An N atom (in C7H12HfNO; bonded to 2 C and Hf; accepting an H bond from O) of the adsorbed product of the step O-Hf(C5H5)(NMe2)2* + H2O → O-Hf(C5H5)(NMe2)(OH)* + HNMe2 (earlier: HfCp(NMe2)3 binds at O-H and loses NMe2 as HNMe2) on hydroxylated monoclinic ZrO2(001), with 7.5 bridging OH per nm² (coverage 0.93 per nm²) was studied in PBEsol ΔSCF on r2SCAN+rVV10 geometries (remark: not checked against measurements; the product may have lower forms), where its core-level N 1s binding-energy shift relative to N bonded to 2 C and Hf in gaseous HfCp(NMe2)3, a mean over 3 such atoms equals -0.57 eV.
the reaction MoBr4* → MoBr3* + Br* on Mo(110) precovered with 10.7 CO per nm² (1.12 nm² cell) was studied in optB88-vdW//rev-vdW-DF2 (remark: the same calculation in rev-vdW-DF2 missed its lab check on clean surfaces' barriers; it may split as it lands; a ligand has nearly left the adsorbed molecule), where its reaction barrier measured from the adsorbed reactant equals 0.38 eV.
Within binary-encounter-Bethe (BEB) theory on G0W0 levels//ωB97X-D3(BJ), gaseous As(CF3)2 (name: bis(trifluoromethyl)arsenic) (remark: not checked against measurements) is found to have an electron-impact total ionization cross section (TICS) at 12 eV of 0.148 Å², an electron-impact total ionization cross section (TICS) at 15 eV of 0.711 Å², an electron-impact total ionization cross section (TICS) at 20 eV of 2.37 Å², an electron-impact total ionization cross section (TICS) at 30 eV of 6.33 Å², an electron-impact total ionization cross section (TICS) at 50 eV of 10.6 Å² and an electron-impact total ionization cross section (TICS) at 70 eV of 12.4 Å².
an O vacancy near the interface of amorphous HfO2 on amorphous Al2O3 (0.1 Å into the amorphous Al2O3 from interface 1, at a site bonded to 1 Al + 2 Hf) was studied in HSE06 (remark: one site in one model; one charge is only metastable; the glass itself may hold the carrier; this method missed its lab check), where its -1/-2 trap level above the valence band edge of amorphous HfO2 equals 5.53 eV, its EC − Et (-1/-2, a-HfO2) equals 0.02 eV, its -1/-2 trap level above the valence band edge of amorphous Al2O3 equals 5.68 eV and its EC − Et (-1/-2, a-Al2O3) equals -0.24 eV.
Within RPBE, RhAl (CsCl prototype), Σ3 (112)[1-10] symmetric tilt grain boundary, Zn on Rh site (one solute atom per 0.87 nm²) (remark: not checked against measurements) is found to have a Δ(2γ_int) per solute atom in the Rice-Wang model, solute at its most stable site on either fracture surface (negative = embrittling) of -1.13 eV.
Within RPBE ΔSCF on r2SCAN+rVV10 geometries, a C atom (in C16H40N4Ta, which has no bond to the surface; bonded to 2 H, N and C; one of 6 alike) of reacted Ta(NtBu)(NEt2)3 (turned into C16H40N4Ta (with H from the slab, with no bond to the surface)) on Ru(0001) fully covered with fcc-site H (coverage 0.63 per nm²) (remark: not checked against measurements; other products may be lower; the hole is probably overscreened in this small cell; a charge-transfer final state, so the main line may lie higher) is found to have a core-level C 1s binding-energy shift (relative to C bonded to 2 H, N and C in gaseous Ta(NtBu)(NEt2)3, a mean over 6 such atoms, after adding the adsorbate-free surface's work function) of 1.06 eV.
An O atom (neighbours Zn at 1.90 Å (which has 3 O), Zn at 1.95 Å (4 O), Zn at 1.98 Å (4 O), Zn at 2.04 Å (4 O); 2.84 Å from the defect) at interstitial H (charge -1; as H on metal; nearest metals Zn at 1.6 Å, Zn at 1.7 Å, Zn at 2.8 Å, Zn at 2.8 Å and Ga at 2.9 Å) in a-InGaZnO (In:Ga:Zn = 1:3:6) was studied in LAK ΔSCF on r2SCAN geometries (remark: not checked against measurements; a learned potential made the glass; usually not the lowest form at this charge; includes a lasting rearrangement of the glass; without the cell's charged background, about 0.2 eV higher per unit of positive charge), where its O 1s core-level binding energy shift relative to the O average in the defect-free film equals -0.93 eV.
Within PBEsol on r2SCAN geometries, Ga migration by the vacancy mechanism in Ru2Al3 in I4/mmm (on Al's site, paired with a vacancy of Al) (remark: the same calculation in r2SCAN missed its lab check; an upper bound) is found to have an extrinsic diffusion activation energy (fixed vacancy concentration) of 0.80 eV.
N_O with an additional F near the a-SiO2/a-InGaZnO4 interface, model 2 (3.5 Å into the amorphous InGaZnO4 from interface 1) was studied in r²SCAN (remark: one site in one model; includes a wider rearrangement of the stack; an unsure charge correction; not checked against measurements), where its ΔE of the passivation reaction with F2 molecules as reference, EF = midgap of a-InGaZnO4 (ΔE < 0 exothermic) equals -2.76 eV and its reaction energy for passivating the defect with HF and liberating 1/2 H2, Fermi level at the middle of the amorphous InGaZnO4 band gap (exothermic negative) equals 0.06 eV.
The reaction HfH* + F* + SiH4(g) → HfH2* + SiH3F(g) at a top Hf atom (originally bonded to 6 F) on amorphous HfOF2 (1.39 nm² cell) was studied in HSE06-D3(BJ)//r2SCAN+rVV10 (remark: not checked against measurements; one site of one small amorphous model), where its reaction energy of the ligand's uptake equals 0.84 eV.
An O atom (bonded to 2 In and 2 Ga at 1.94 to 2.31 Å) in a-InGaZnO (In:Ga:Zn = 1:4:1) (defect-free, quenched sample 7) was studied in r2SCAN with semicore states (remark: such values missed their lab check; a learned potential made the glass), where its NQCC C_Q for ¹⁷O equals 1.36 MHz.
An O atom (bonded to 3 Ga; 2.82 Å from the defect) at an O vacancy with one H 3.0 Å away (charge -1; as H on metal; the missing O was bonded to 3 Ga; the metals nearest to the vacant site are Ga at 1.5 Å, Ga at 1.8 Å, Ga at 2.3 Å, Ga at 3.2 Å and Ga at 3.5 Å) in amorphous Ga2O3 was studied in r²SCAN (remark: such values missed their lab check; a learned potential made the glass; metals trap two of the electrons), where its NQCC C_Q for ¹⁷O equals 5.81 MHz and its EFG tensor asymmetry equals 0.45.
The band of the Si-O stretch of OH bonded to Si (mixed with the bend of OH bonded to Si; motion of the slab's own bonds; the lower in wavenumber of 2 such; one mode per cell) at the reacting site after the step Hf-O-H* + SiMe3(NMe2) → Hf-O-SiMe3* + HNMe2 (earlier: HfCl4 binds at O-H and loses Cl as HCl, then H2O replaces the grafted group's Cl with OH, releasing HCl (three times)) on α-cristobalite SiO2(101) slab bearing 4.9 single silanols (≡Si-OH) per square nanometer of surface (1.6 nm² cell) was studied in PBEsol (remark: not checked against measurements; another conformer than in r2SCAN+rVV10; a dipole slope is far from the other methods'; the product may have lower forms), where its infrared band strength per cell for out-of-plane polarisation equals 25 km/mol.
an upper-layer-shifted ZrSSe/SnSe2 bilayer, 5/6 of the long diagonal from AbC CbA, with ZrSSe on top ordered Se-Zr-S from the bottom (sites lettered from the bottom, anions in capitals, strained to a common lattice, AbC AcB is at 1/3) was studied in r2SCAN+rVV10 (remark: not checked against measurements), where its relative stacking energy (AbC AcB set to zero) equals 38.12 meV per unit cell, its d_int (distance between the layers' facing atomic planes) equals 3.494 Å and its out-of-plane potential difference (top minus bottom, in vacuum) equals 3.3 mV.
Within r²SCAN, an O atom (bonded to 1 Ga and 3 Zn; to 1 Ga and 2 Zn without the defect; 2.70 Å from the defect) at interstitial H (charge -1; as H on metal; nearest metals Zn at 1.7 Å, Zn at 2.0 Å, Zn at 2.4 Å, Zn at 2.5 Å and Zn at 2.9 Å) in Ga-Zn-O in the amorphous phase (Ga:Zn at. ratio 1:5) (remark: such values missed their lab check; a learned potential made the glass; usually not the lowest form at this charge) is found to have a NQCC C_Q for ¹⁷O of 3.26 MHz and an EFG tensor asymmetry of 0.88.
Within optB88-vdW//rev-vdW-DF2, the reaction CH3C(C)NCCHN* → CH3C(C)NC* + HCN* on Al/Co-terminated CoAl(110) precovered with 2.2 I per nm² (0.91 nm² cell) (remark: the same calculation in rev-vdW-DF2 missed its lab check on clean surfaces' barriers; the barrier may be too high, as the path starts above the reactants' lowest state; the program warned about an electronic state) is found to have a reaction barrier measured from the adsorbed reactant of 1.47 eV, an activation barrier for the back reaction starting from separately adsorbed products of 1.91 eV and a ΔEa,app (covered − clean), with gas-phase reference states of 0.06 eV.
An In atom (bonded to 6 O at 2.12 to 2.31 Å) (the higher in coupling of 2 such) in amorphous-phase In2O3 (defect-free, quenched sample 6) was studied in LAK on r2SCAN geometries (remark: such values missed their lab check, which had only other elements; a learned potential made the glass), where its C_Q(¹¹⁵In) equals 156 MHz.
Within r2SCAN ΔSCF on r2SCAN+rVV10 geometries, a C atom (in a molecule with no bond to the surface; bonded to 3 H and N; C-N 1.45 Å; one of 2 alike) of intact adsorbed Ta(NMe2)5 on clean (110) surface of NiAl (coverage 1.08 per nm²) (remark: its lab check passed, but had no case like this; the hole is probably overscreened in this small cell; a charge-transfer final state, so the main line may lie higher) is found to have a C 1s core-level binding energy (CLBE, Fermi-level reference, aligned to one measured peak) of 286.55 eV.
an N vacancy near the interface of SiO2 on the polar faces of GaN (3.2 Å into the GaN from interface 2, the N face, (000-1), of GaN against SiO2, at a site bonded to 4 Ga, Fermi level at the VBM of GaN, against N2 molecules) was studied in r²SCAN (remark: one site in one model; not checked against measurements), where its defect formation energy E_f for q = +1 equals 1.58 eV, its defect formation energy E_f for q = 0 equals 3.95 eV and its defect formation energy E_f for q = -1 equals 6.28 eV.
Within HSE06, the Mg–Ta complex (Mg_Hf–Ta_Hf) in HZO in Pc (polar orthorhombic phase, Hf and Zr in alternate (001) planes, charge 0, spin 1/2, about C1 symmetry, nucleus: O with 1 Mg at 2.10 Å, 1 Hf at 2.27 Å and 1 Zr at 2.28 Å, with the most spin) is found to have an isotropic hyperfine parameter a for ¹⁷O of -47.9 MHz, an anisotropic ¹⁷O hyperfine coupling constant b (A∥ = a + 2b) of -128 MHz, a ¹⁷O quadrupole coupling constant of -14.8 MHz, an asymmetry parameter of the electric-field-gradient (EFG) tensor of 0.04, an integrated spin magnetization in the atom's Voronoi volume of 0.871 electrons and a PAW-sphere s spin population of the atom of 0.012 electrons.
Within LAK on r2SCAN geometries, an O atom (bonded to 2 In, 1 Ga and 1 Zn; 3.24 Å from the defect) at an O vacancy holding one H (charge +1; as H on metal; the missing O was bonded to 1 In, 2 Ga and 1 Zn; nearest metals Ga at 1.8 Å, Zn at 1.8 Å, In at 2.2 Å, Ga at 2.9 Å and In at 3.7 Å) in a-InGaZnO (In:Ga:Zn = 2:1:1) (remark: such values missed their lab check; a learned potential made the glass) is found to have a NQCC C_Q for ¹⁷O of 1.76 MHz.
Within PBEsol on HSE06 geometries, a Si dangling bond (backed by three O) with added OH (charge 0; 5.4 Å into the amorphous SiO2 from the interface; nearest its centre are O at 0.4 Å, H at 1.0 Å and Si at 1.3 Å) in a stack of nitrogen-containing SiO2 on the (001) surface of silicon (remark: atoms' shifts narrowly missed their lab check; one small model of the interface) is found to have a defect-induced Si 2p BE shift in the initial-state approximation (one atom, 1.3 Å from the defect center) of 0.29 eV, an initial-state O 1s BE shift due to the defect for the atom with the lower of 2 distinct values 2.3 Å from its center of -0.01 eV, a defect-induced initial-state O 1s binding-energy shift for one atom 2.3 Å from the defect center (higher-valued of 2 site types at that distance) of 0.06 eV, a defect-induced O 1s BE shift in the initial-state approximation (one atom, 2.4 Å from the defect center) of -0.05 eV, a defect-induced O 1s BE shift in the initial-state approximation (one atom, 2.8 Å from the defect center) of 0.42 eV and a defect-induced O 1s BE shift in the initial-state approximation (one atom, 3.0 Å from the defect center) of -0.13 eV.
Within r²SCAN, Ga migration by the vacancy mechanism in Ti2AlN in P63/mmc (on Al's site, paired with a vacancy of Al) (remark: not checked against measurements; activation energies built on it missed their lab check) is found to have an Em in the (001) plane of 0.78 eV and an energy of the highest solute–vacancy exchange transition state above the lowest-energy solute–vacancy pair of 0.67 eV.
Within r2SCAN+rVV10, a free-standing (001) film of 10 cation layers cut from rutile (P42/mnm) GeO2 (2×2 cell, with 4 HF taken up on each face per 78 Å² cell) (remark: not checked against measurements) is found to have a relative change in interlayer spacing from the bulk value for cation layers 1 and 2 (layer 1 at the surface, mean of the two faces) of -9.9 %, a relative change in interlayer spacing from the bulk value for cation layers 2 and 3 (layer 1 at the surface, mean of the two faces) of 5.1 %, a relative change in interlayer spacing from the bulk value for cation layers 3 and 4 (layer 1 at the surface, mean of the two faces) of -2.7 %, a relative change in interlayer spacing from the bulk value for cation layers 4 and 5 (layer 1 at the surface, mean of the two faces) of 1.8 % and a relative change in interlayer spacing from the bulk value for cation layers 5 and 6 (layer 1 at the surface, mean of the two faces) of -1.5 %.